Simulation summary

Sc2NiZn (Fm-3m)
functional: HISS
theoretical E_g: 0.00 eV

rhombohedral Al2In2P3As (R3m), +2% uniaxial strain along [0001], other dimensions held
functional: DFT-PBEsol
theoretical E_g: 0.74 eV